DFT results

| Crystal | Space group | Case | measured | Functional | Calculated lowest direct bandgap [eV] |
|---|---|---|---|---|---|
| Cs4AuLiAs2 | C2/m | - | - | evGW@r2SCAN | 2.145 |
| indium aluminum arsenide (InAl3As4) | R3m | - | - | DD-r2SCANH | 2.054 |
| indium gallium arsenide (InGa4As5) | I-4m2 | same cell size and shape as InGa4P5 | Ga0.8In0.2As (alloy, F-43m): band gap 1.13 eV (film, 300 K, direct, epitaxial single crystal on (100) GaAs, n = 1e17 to 1e18 cm-3, electroreflectance) | GW (G0W0@r2SCAN) | 1.842 |
| indium gallium aluminum phosphide (In2Ga2AlP5) | Imm2 | - | - | GW (G0W0@HSE06) | 2.445 |
| brownmillerite Sr2In2O5 | Ima2 | +2.4% biaxial strain in the (100) plane | - | DD-PBE0 | 3.094 |
| fluorine | P63/m | - | - | CAM-B3LYP | 10.33 |
| palladium dioxide | P-3m1 | - | - | HSE06+D3 | 3.117 |
| titanium platinum silicide (TiPtSi) | F-43m | biaxial ε∥ = +2%, (110) plane | - | DD-RSH-CAM | 2.201 |